Calculated properties

C transport along the coincidence interface of Cu(111) with TaN(0001) of WC type, Ta-terminated, 4:3 coincidence cell, rotation angle 30°, TaN strained by -0.6% and -0.6% by DFT (r2SCAN) (remark: this method missed its lab check; an idealized interface) => substitutional carbon energy relative to the most stable carbon state there 0.62 eV